compound  space group  case  theory  remark  result
SrMg5P4  P-3m1  -  r2SCAN  -  largest principal value of the r2SCAN BTE lattice thermal conductivity tensor at room temperature 2.44 W/mK
Lu3Au3Sb4  I-43d  -  HSE06  -  calculated minimum direct energy gap 1.18 eV
Ti3Hg2Ca2GeO12  P21/c  -  r²SCANh  -  V/N 10.9 Å3/atom
MgAu2ThS4  C2/c  -  HSE06  -  calculated minimum direct energy gap 3.22 eV; calculated E_g (with SOC) 2.89 eV; calculated density 6.21 g/cm³; decomposition energy ΔE_d (compound minus competing phases) 107 meV/atom
Ti7B10N2  P-6m2  -  r2SCAN  -  300 K resistivity of 8-nm-wide square nanowires from r2SCAN, corrected for spin-orbit interaction where applicable 47.3 micro-ohm cm; Drude relaxation time at room temperature (r2SCAN, with any spin-orbit correction) 22.2 fs; phonon-limited resistivity at 77 K from the Ziman formula (r2SCAN, including any spin-orbit correction) 1.16 micro-ohm cm; bare plasma frequency from the r2SCAN functional, after any correction for spin-orbit effects 2.92 eV; phonon-limited TCR at room temperature 0.487 % per K; resistivity anisotropy ρ_max/ρ_min (r2SCAN, with any spin-orbit correction) 1.50
Ba3Sr2Ge2N6  C2/c  gap: G0W0, wavelength: 193, period: 100, width: 30, height: 150  Meep, on r²SCAN with the gap of G0W0@r²SCAN  -  polarization extinction ratio (PER) of the wire grid at 193 nm 54.8 dB; WGP transmittance at 193 nm 28 %
Ga2Co  Fm-3m  -  r2SCAN  the magnetic order is undecided  largest atomic magnetic moment 0.29 μB; saturation magnetisation μ_0M_s 0.00 T; spin polarization ratio at the Fermi energy (absolute value) 0.00 %; ferromagnetic stabilization energy relative to the lowest competing magnetic order -1 meV per magnetic atom
VCuLi2S4  Pma2  -  r2SCAN  -  aa component of the lattice thermal conductivity tensor at room temperature (BTE with r2SCAN force constants) 2.75 W/mK; κ_lat,b (300 K, BTE, r2SCAN) 2.35 W/mK; lattice thermal conductivity κ_L in the c direction at room temperature from the phonon BTE with the r2SCAN functional 1.76 W/mK; Λ at κ_cum/κ_L = 0.5 (r2SCAN phonon BTE, 300 K) 41.7 nm; isotopically pure average lattice thermal conductivity at room temperature (r2SCAN, BTE) 2.30 W/mK; four-phonon contribution to the total scattering rate of heat-carrying phonons at room temperature (BTE, r2SCAN) 25.3 %